{"formula": "LaAgCdP2", "sg": "P3m1", "case": "neutral P vacancy (next to 3 Ag, 1 Cd and 3 La), 45-atom supercell", "xc": "r2SCAN+D3(BJ)-ATM", "remark": "doubtful", "total spin magnetic moment of the cell [Bohr magnetons]": 0.250, "largest atomic spin magnetic moment [Bohr magnetons]": 0.027}
{"formula": "TlZnCl3", "sg": "Cc", "case": "neutral Cl vacancy (site 3 of 3), 30-atom supercell", "xc": "r2SCAN", "total spin magnetic moment of the cell [Bohr magnetons]": 1, "largest atomic spin magnetic moment [Bohr magnetons]": 0.114}
{"formula": "Co2NiAgAl4", "sg": "Cmmm", "case": "(100) face, film thickness 15.1 Å", "xc": "PBEsol", "vacuum work function [eV]": 4.08}
{"formula": "face-centered cubic zirconium", "case": "(110) face, film thickness 7.9 Å", "xc": "PBEsol", "calculated band-gap energy [eV]": 0.00, "expt.": "bulk Zr (hexagonal, P63/mmc): band gap = 0 eV (a metal, no gap)"}
{"formula": "SnGe3Si", "sg": "P1", "case": "neutral Sn-on-Ge antisite (next to 1 Si and 3 Sn), 30-atom cell", "xc": "PBEsol", "electronic density of states near the Fermi level (within about 0.4 eV) [states/eV per atom]": 0.096}
{"formula": "K3NO3", "sg": "I4cm", "case": "S substituting for O (6-fold site), 1 in 12", "xc": "MS-B86bl", "energy of substitution [eV]": 0.10}
{"formula": "SnSO5", "sg": "C2/c", "xc": "PBEsol", "volume [Å³/atom]": 13.2}
{"formula": "CaNiCN", "sg": "P4/nmm", "case": "(100) face, film thickness 6.8 Å", "xc": "PBEsol", "surface energy per unit area [J m-2]": 1.56}